Calculated properties

Formula  Theory  Remark  Energy change on adsorbing an isolated atom on the surface (negative if bound) [eV]
one adsorbed Ag atom on an Al(110) substrate  r²SCAN+rVV10  this method missed its lab check on metal adatoms  -3.063
one adsorbed Fe atom on an Pt(100) substrate  r²SCAN+rVV10  this method missed its lab check on metal adatoms  -5.677
a single Pb adatom on Rh(110)  RPBE  the same calculation in r2SCAN+rVV10 missed its lab check on metal adatoms  -4.175
W monomer on Ta(110) with a quarter of the first-layer atoms replaced by Pd  r²SCAN+rVV10  this method missed its lab check on metal adatoms; the added element's arrangement is assumed  -6.150
one adsorbed Ta atom on an Ru(10-10) substrate  GGA-PBEsol  the same calculation in r2SCAN+rVV10 missed its lab check on metal adatoms  -8.917
Na adatom on single-layer 1T-HfS2  r²SCAN+rVV10  this method missed its lab check on metal adatoms; may depend on the cell and k-mesh  -2.428
a single Al adatom on bare β-Si3N4(0001)  GGA-PBEsol  the same calculation in r2SCAN+rVV10 missed its lab check on metal adatoms; it lies within the top layers, so is no ordinary adatom; the program warned about an electronic state; the surface is metastable, as it has a lower form  -4.875
a single Co adatom on Cu(100) with Ga in a quarter of its top layer  r²SCAN+rVV10  this method missed its lab check on metal adatoms; the added element's arrangement is assumed  -3.398
a single W adatom on Ag(111) under 1.5% of biaxial tension  r²SCAN+rVV10  this method missed its lab check on metal adatoms  -2.382
single Sb adatom on Cl-terminated Si(111) (one Cl per surface Si atom)  r²SCAN+rVV10  not checked against measurements; the adatom is metastable, as it's lower once it enters or rearranges the surface  -0.141
one adsorbed Cl atom on an Ir(110) substrate  r²SCAN+rVV10  not checked against measurements; the program warned about an electronic state; the slab's magnetism may be an artefact  -3.765
a single Cl adatom on bare GaN(10-10)  GGA-PBEsol  not checked against measurements  -2.684